Computed values

H-terminated Si(001)-(2×1), reaction SiCl2(g) + H* → SiHCl2* (insertion in a surface bond) at a surface Ge atom next to Si, 2.36 nm² cell by rev-vdW-DF2//r2SCAN+rVV10 (remark: not checked against measurements) -> reactant adsorption energy (negative if bound) -0.59 eV, ΔE_rxn from the separated reactants to the product -1.87 eV
clean Si(001)-(2×1), reaction GeH3CH3(g) → GeH2CH3* + H* (dissociative adsorption) at neighbouring atoms of two dimers in one row (bare Si and bare Si), 2.36 nm² cell by r2SCAN+rVV10 (remark: not checked against measurements) -> reactant adsorption energy (negative if bound) -0.64 eV, reaction energy for the lowest-energy site found, from separated reactants to product -2.32 eV
α-cristobalite SiO2(101) with 4.9 single Si-OH groups per nm², reaction O-Hf(NEtMe)3* + MeOH → O-Hf(NEtMe)2(OMe)* + HNEtMe (co-reactant's ligand exchange; following O-H* + Hf(NEtMe)4 → O-Hf(NEtMe)3* + HNEtMe; the grafted Hf is bonded to one O and one OH of the surface), 1.63 nm² cell by r2SCAN+rVV10 (remark: not checked against measurements) -> reactant adsorption energy (negative if bound) -0.91 eV, ΔE_rxn from the separated reactants to the separated products -0.35 eV, E(separated products, best site found) − E(separated reactants) -0.75 eV, energy of reaction from isolated reactants to adsorbed products, before any product desorbs -1.08 eV, E_des (product) 0.73 eV
H-terminated Si(001)-(2×1) with one subsurface C atom directly below the reaction site, reaction SiH4(g) + H* → SiH3* + H2(g) (exchange with a surface group; the molecule's Si atom gives one of its own H atoms to the leaving group, and takes the surface's) at a surface Si atom, 2.36 nm² cell by r2SCAN+rVV10 (remark: not checked against measurements) -> reactant adsorption energy (negative if bound) -0.20 eV, ΔE_rxn from the separated reactants to the separated products -0.11 eV, energy of reaction from isolated reactants to adsorbed products, before any product desorbs -0.15 eV, E_des (product) 0.04 eV
Ge(110) surface with Cl termination, reaction SiCl2(g) + Cl* → SiCl3* (insertion in a surface bond) at a surface Ge atom, 1.36 nm² cell by rev-vdW-DF2//r2SCAN+rVV10 (remark: not checked against measurements; includes the strain of a crowded layer) -> reactant adsorption energy (negative if bound) -0.45 eV, ΔE_rxn from the separated reactants to the product -1.65 eV